An O atom (neighbours Ga at 1.86 Å (which has 3 O), Zn at 1.88 Å (4 O), In at 2.23 Å (6 O), Zn at 2.31 Å (5 O); 2.87 Å from the defect) at interstitial H (charge -1; as H on metal; nearest metals Ga at 1.6 Å, Zn at 2.4 Å, Ga at 3.3 Å, Zn at 3.4 Å and Zn at 3.5 Å) in low-density non-crystalline InGaZnO4 (mass density 4.75 g/cm³) was studied in LAK ΔSCF on r²SCAN geometries (remark: not checked against measurements; a learned potential made the glass; usually not the lowest form at this charge; without the cell's charged background, about 0.2 eV higher per unit of positive charge), where its O 1s core-level shift (CLS) from the mean O binding energy in the pristine film equals -0.11 eV.